Computed values

a-SiO$_{2}$ (4.1 OH/nm²), B2H6 adsorbed, cell footprint 1.45 nm², gas pressure set to 10 Pa by transition-state theory on rev-vdW-DF2//r2SCAN+rVV10 (remark: not checked against measurements; one patch of a glass that a learned potential made; the slab has a lower form) → log10 θ$_{eq}$ of the intact molecule at 250 °C, neglecting reactions -7.2
amorphous Si$_{3}$N$_{4}$ with surface densities of 4.3 NH$_{2}$ and 4.3 NH per nm², (cyclopentadienyl)trimethoxohafnium adsorbed on a full inhibitor layer of acetic acid (bound by AcOH + NH2* → C2H3O2* + NH3; 4.3 per nm²), cell footprint 1.16 nm², gas pressure set to 10 Pa by transition-state theory on r2SCAN+rVV10 (remark: not checked against measurements; one patch of a glass that a learned potential made; the slab has a lower form; with estimated vibrations) → log10 θ$_{eq}$ of the intact molecule at 250 °C, neglecting reactions -12.4
bare Ru(0001), bis(ethylcyclopentadienyl)ruthenium adsorbed on a full inhibitor layer of acetylacetone (enol) (bound by Hacac → C5H7O2* + ½ H2; 2.5 per nm²), 1.57 nm² cell, gas at 10 Pa by transition-state theory on r2SCAN+rVV10 (remark: not checked against measurements; with estimated vibrations) → log10 θ$_{eq}$ of the intact molecule at 250 °C, neglecting reactions -6.1
clean tungsten (110) surface, (cyclopentadienyl)tris(dimethylamido)hafnium adsorbed on a full inhibitor layer of benzotriazole (bound by benzotriazole → C6H5N3*; 2.0 per nm²), less one molecule per cell,, cell footprint 1.48 nm², gas pressure set to 10 Pa by transition-state theory on rev-vdW-DF2//r2SCAN+rVV10 (remark: not checked against measurements; with estimated vibrations) → log10 θ$_{eq}$ of the intact molecule at 250 °C, neglecting reactions -0.1